When La on Hf's site next to Y on Hf's site in monoclinic HfO2 (P21/c) is calculated with HSE06 (remark: shallow levels aren't counted), the q_min (most negative stable charge) is -2 e.